DFT results

With r2SCAN, we obtain for Cd2GeO4 (210) in Pnma a surface energy of 0.6 J/m².